Simulation summary

r2SCAN+rVV10 gives FeSi2P4 (space group Cm) a net magnetic moment μ of 0.0 μB/atom. r2SCAN+rVV10 gives rhombohedral MnAs2Te4 (space group R-3m, rhombohedral) a net magnetic moment μ of 0.0 μB/atom. r2SCAN predicts that CoZr2Ta2N6 (space group Pmmn) has a net magnetic moment μ of 0.0 μB/atom. r2SCAN gives orthorhombic CaPbSb2O8 (space group Imm2, orthorhombic) a net magnetic moment μ of 0.0 μB/atom. r2SCAN predicts that Mo6CrRe2C9 (space group P-62m) has a net magnetic moment μ of 0.0 μB/atom. r2SCAN+U+rVV10 predicts that triclinic Bi2FePdO6 (space group P-1, triclinic) has a net magnetic moment μ of 0.0 μB/atom. r2SCAN gives monoclinic TiNb5C4 (space group C2/m, monoclinic) a net magnetic moment μ of 0.0 μB/atom. r2SCAN+U predicts that orthorhombic CuRuO4 (space group Cmmm, orthorhombic) has a net magnetic moment μ of 0.0 μB/atom.